With r2SCAN, we obtain for Sc2InIrO8 (Cmmm) (at 300 K) a frequency below which heat is carried (50%) of 67 cm-1 and a frequency below which heat is carried (90%) of 184 cm-1.
Calculations on CaGe(BO3)2 (No. 148) with r2SCAN yield a strongest Raman line of 462 cm-1, a strongest Raman line percent of area of 63, a strongest Raman line efficiency of 72 ×10⁻⁹ per cm per sr, a total Raman efficiency of 110 ×10⁻⁹ per cm per sr and a mean electronic permittivity of 3.11.